r2SCAN+D3(BJ)-ATM predicts that Sc2TaNbO8 [C2] (remark: doubtful: it includes the strain energy of another functional's geometry) has a formation energy referenced to the C2/c phases of ScTaO4 and ScNbO4 of 0.397 meV atom⁻¹.